r²SCAN shifted to the HSE06 gap predicts that orthorhombic YAg5S4 (#71) has a refractive index at 589 nm (along a) of 2.87, a refractive index at 589 nm (along b) of 3.12 and a refractive index at 589 nm (along c) of 3.08.